Simulation summary

Compound & Theory & Remark & 0 K thermochemical threshold energy [eV] \\
\hline
gas-phase ion-pair formation e⁻ + HfMeF2 → HfF2⁺ + CH3⁻ + e⁻ & ωB97M-V//ωB97X-D3(BJ) & not checked against measurements & 10.67 \\